Crystal & System & Functional & Calculated E$_{gap}$ [eV] & experiment \\
\hline
wurtzite SiC & -1.5% uniaxial deformation along [11$\bar{2}$0] & GW (G₀W₀@PBEsol) & 2.98 & unstrained SiC (2H, P63mc): band gap = 3.2 eV \\